compound  space group  theory  remark  result
TlBa$_2$IO$_6$  #148  r2SCAN+D3(BJ)  -  direction-averaged hole mass m$_h$ (harmonic mean) 1.074 m_0
Mg$_3$BeTe$_4$  #8  r2SCAN+D3(BJ)-ATM  doubtful: it includes the strain energy of another functional's geometry  ΔH$_f$ -0.85 eV per atom
IrTa$_7$  #200  PET-MAD-S 1.6 (machine-learned potential)  -  v$_L$ (polycrystal) 3.989 km s⁻¹; S-wave velocity of the polycrystalline material 2.108 km s⁻¹; Debye temperature from elastic wave velocities 270.4 K
B$_3$N$_2$P  #119  HSE06@PBE  -  calculated band gap 2.18 eV
SnY$_2$Te$_4$  #12  vdW-DF3-opt1  doubtful: it includes the strain energy of another functional's geometry  ΔH$_f$ -1.07 eV per atom
GaRbO$_2$  #122  DFT (PBEsol)  -  lowest zone-center optical phonon frequency (negative if imaginary) 84.24 cm^-1; average electronic part of the relative permittivity 3.306; long-wavelength refractive index n$_∞$ averaged over polarisation directions 1.818; optical anisotropy Δn (n$_e$ − n$_o$) -0.028
Bi$_5$InS$_2$Se$_2$Te$_5$  #8  rVV10  -  volume per atom 32.8 Å³ per atom
BaGaSiF  P4/nmm  HSE06 hybrid DFT  -  volume per atom 21.8 Å³ per atom